DFT results

* trigonal MoS5TeV2 [P3m1], using the W2MoS5Te cell parameters: HISS computed band gap 0.00 eV
* CaMgS2 [P4/mmm]: HSE06 formation energy -1.88 eV per atom